Simulation summary

PBE0-D3(BJ)/SMD//B3LYP-D4 gives Si(OH)₃(OCH₃) + H₂O → CH₃OH + Si(OH)₄ (in water) (undissociated molecules at 1 mol/L in pure water, no explicit solvent) (remark: checked against only a few measurements) a Δ_rG(25 °C) of -10.3 kJ mol⁻¹.
r2SCAN-D4/SMD//B3LYP-D4 gives H₂O₂ + GaCl₂(PH₂)(H₂O) → H₂O + GaCl₂(OPH₂)(H₂O) (in water) (undissociated molecules at 1 mol/L in pure water, no explicit solvent) (remark: checked against only a few measurements) a Δ_rG(25 °C) of -318.0 kJ mol⁻¹.
DLPNO-CCSD(T)/CBS//B3LYP-D4 plus ωB97M-V/SMD solvation gives the aqueous reaction H4F2O3Si3 (SMILES F[Si]1(F)O[SiH2]O[SiH2]O1) + H2O → SiF2(OH)(OSiH2OSiH2OH) (undissociated molecules at 1 mol/L in pure water, no explicit solvent) (remark: checked against only a few measurements) a Δ_rG(25 °C) of 5.9 kJ mol⁻¹.
r2SCAN-D4/SMD//B3LYP-D4 gives SiHF₂(GeH₃) + H₂O → SiF₂(OH)(GeH₃) + H₂ (in water) (undissociated molecules at 1 mol/L in pure water, no explicit solvent) (remark: checked against only a few measurements) a Δ_rG(25 °C) of -100.0 kJ mol⁻¹.
r2SCAN-D4/SMD//B3LYP-D4 predicts that SiH₂(CH₃)(SiH₂OH) + H₂O → SiH₃(CH₃) + SiH₂(OH)₂ (in water) (undissociated molecules at 1 mol/L in pure water, no explicit solvent) (remark: checked against only a few measurements) has a Δ_rG(25 °C) of -115.4 kJ mol⁻¹.
ωB97M-V/C-PCM//B3LYP-D4 gives H₂O + SiH₂(OH)(AsH₂) → SiH₂(OH)₂ + AsH₃ (in water) (undissociated molecules at 1 mol/L in pure water, no explicit solvent) (remark: checked against only a few measurements) a Δ_rG(25 °C) of -87.2 kJ mol⁻¹.
DLPNO-CCSD(T)/CBS//B3LYP-D4 plus ωB97M-V/SMD solvation predicts that the aqueous reaction HCl + Y(OH)2(OSi(OH)3)(H2O) → Si(OH)4 + YCl(OH)2(H2O) (undissociated molecules at 1 mol/L in pure water, no explicit solvent) (remark: checked against only a few measurements) has a Δ_rG(25 °C) of -60.0 kJ mol⁻¹.
DLPNO-CCSD(T)/CBS//B3LYP-D4 plus ωB97M-V/SMD solvation gives the aqueous HF + Zr(OH)₃(OZrF(OH)₂) reaction that gives ZrF₂(OH)₂ + Zr(OH)₄ (undissociated molecules at 1 mol/L in pure water, no explicit solvent) (remark: checked against only a few measurements; the continuum hydrates HF too weakly) a Δ_rG(25 °C) of -36.4 kJ mol⁻¹.
ωB97M-V/SMD//B3LYP-D4 predicts that CH₃C(O)OOH + Si(OH)₃(CH₂SiH₃) → CH₃COOH + Si(OH)₃(OCH₂SiH₃) (in water) (undissociated molecules at 1 mol/L in pure water, no explicit solvent) (remark: checked against only a few measurements) has a Δ_rG(25 °C) of -310.3 kJ mol⁻¹ and a ΔE_elec of reaction of -317.0 kJ mol⁻¹.
ωB97M-V/C-PCM//B3LYP-D4 predicts that H₃PO₄ + Si(OH)₃(OSiF₃) → SiF₃(OP(O)(OH)₂) + Si(OH)₄ in water (undissociated molecules at 1 mol/L in pure water, no explicit solvent) (remark: checked against only a few measurements) has a Δ_rG(25 °C) of 25.8 kJ mol⁻¹.
r2SCAN-D4/SMD//B3LYP-D4 gives HF + GeF₃(GeH₃) → GeF₄ + GeH₄ (in water) (undissociated molecules at 1 mol/L in pure water, no explicit solvent) (remark: checked against only a few measurements; the continuum hydrates HF too weakly) a Δ_rG(25 °C) of 25.8 kJ mol⁻¹.
DLPNO-CCSD(T)/CBS//B3LYP-D4 plus ωB97M-V/SMD solvation gives HCl + Ge(OH)₃(OGeF₃) → GeF₃Cl + Ge(OH)₄ (in water) (undissociated molecules at 1 mol/L in pure water, no explicit solvent) (remark: checked against only a few measurements) a Δ_rG(25 °C) of -19.0 kJ mol⁻¹.
LC-ωPBE-D3(BJ)/SMD//B3LYP-D4 predicts that the aqueous reaction NH3 + SiH2(SiH3)2 → SiH(NH2)(SiH3)2 + H2 (undissociated molecules at 1 mol/L in pure water, no explicit solvent) (remark: checked against only a few measurements) has a Δ_rG(25 °C) of -5.1 kJ mol⁻¹.
r2SCAN-D4/SMD//B3LYP-D4 gives the aqueous reaction H2O + H8O6Si4 (SMILES O[Si]1(O)O[SiH2]O[SiH2]O[SiH2]O1) → Si(OH)3(OSiH2OSiH2OSiH2OH) (undissociated molecules at 1 mol/L in pure water, no explicit solvent) (remark: checked against only a few measurements) a Δ_rG(25 °C) of 25.2 kJ mol⁻¹.
PBE0-D3(BJ)/SMD//B3LYP-D4 gives H₃PO₄ + Ge(OH)₃(OGeH₃) → P(O)(OH)₂(OGe(OH)₃) + GeH₃(OH) in water (undissociated molecules at 1 mol/L in pure water, no explicit solvent) (remark: checked against only a few measurements) a Δ_rG(25 °C) of 3.7 kJ mol⁻¹.
LC-ωPBE-D3(BJ)/SMD//B3LYP-D4 gives the aqueous reaction SiF2(SiH3)2 + S(O)2(OH)(OOH) → SiF2(SiH3)(OSiH3) + H2SO4 (undissociated molecules at 1 mol/L in pure water, no explicit solvent) (remark: checked against only a few measurements) a Δ_rG(25 °C) of -564.6 kJ mol⁻¹.